Computed values

gaseous Cr(CO)5(OH2), name: aquapentacarbonylchromium
functional: ωB97X-D3(BJ)
Hirshfeld charge q(Cr): 0.20 e
lowest net charge of one carbonyl ligand from Hirshfeld population analysis: -0.13 e
most positive carbonyl ligand charge (Hirshfeld): -0.05 e
HPA charge on the aquo ligand: 0.19 e